| formula | symmetry | case | theory | remark | Seebeck coefficient at 600 K (doping 1e+18 per cm³) [μV/K] | Seebeck coefficient at 600 K (doping 1e+19 per cm³) [μV/K] | Seebeck coefficient at 600 K (doping 1e+20 per cm³) [μV/K] | Seebeck coefficient at 600 K (doping 1e+21 per cm³) [μV/K] |
|---|---|---|---|---|---|---|---|---|
| BiAsSe3 | P21/m | holes in the valence band | r²SCAN + SOC | The undoped crystal's own electrons and holes change the coefficient by 10 μV/K or more up to 10¹⁸ per cm³ at 300 K, up to 10¹⁹ at 600 K and up to 10²⁰ at 900 K, and the second set's often at heavier doping and lower temperature too. Those values hang on the gap, and on giving electrons and holes the same relaxation time. r2SCAN usually makes a gap too narrow. HSE06 gives these bands a gap of 0.30 eV | 58 | 166 | 160 | 69 |